2×1-reconstructed Si(001), otherwise H-terminated, reaction SnCl4(g) → SnCl3* + Cl* (dissociative adsorption) at neighbouring atoms of two dimers in one row (bare Ge and bare Ge), 2.36 nm² cell by RPBE//r2SCAN+rVV10 (remark: not checked against measurements) → ΔE_rxn from the separated reactants to the product -1.78 eV